Computed values

TiPtCu₄ (F4̄3m), strained +4.5% in shear between [110] and [001]
functional: BLYP
theoretical band gap E_g: 0.00 eV

Hg₂Zn₃SSe₄ (R3m)
functional: Stillinger-Weber (force field)
arithmetic mean of the Voigt and Reuss shear moduli: 25.71 GPa
aggregate Young's modulus Y (VRH): 68.07 GPa
elastic constant C11: 106.6 GPa
elastic constant C12: 48.88 GPa
elastic constant C13: 42.63 GPa
elastic constant C33: 98.52 GPa

InGa₂N₃ (Imm2)
functional: r²SCAN
volume per atom: 12.7 Å³/atom

Mg2TiSn (P4/mmm)
functional: HSE
density of states within about 0.2 eV of the Fermi energy: 0.392 states/eV per atom
Fermi-surface average of v_F: 5.016 10⁵ m/s
arithmetic mean of the Voigt and Reuss shear moduli: 52.05 GPa
aggregate Young's modulus Y (VRH): 126.5 GPa
elastic constant C11: 138.2 GPa
elastic constant C12: 54.44 GPa

Zn₃Zr₂TiN₆ (C2/m)
functional: r2SCAN+SOC
heat of formation: -0.99 eV atom⁻¹

Hg₅SSeTe₃ (R3m), +1% [0001] uniaxial strain
functional: GGA-PBEsol
strain energy: 0.557 meV per atom
uniaxial stress (tension positive): 0.570 GPa

MgPb₃O₄ (P4̄3m)
functional: GGA-PBEsol
conduction-band effective mass: 0.79 m₀

Cu₂HgSnS₂Te₂ (Fmm2)
functional: HSE
volume per atom: 25.9 Å³/atom

TaTiC₂ (Pmmn)
functional: GGA-PBEsol
room-temperature resistivity: 13.9 micro-ohm cm

LaRhAs (I41md), -1.5% biaxial strain in the (001) plane
functional: r²SCAN
density of states within about 0.2 eV of the Fermi energy: 0.504 states/eV per atom
strain energy: 3.500 meV per atom
mean in-plane normal stress in the tension-positive convention: -1.652 GPa

Na2PtBr6 (R-3)
functional: HSE06+D3(BJ)
volume per atom: 26.5 Å³/atom

In₂Al₂PBi₃ (P3m1)
functional: CAM-B3LYP
volume per atom: 31.5 Å³/atom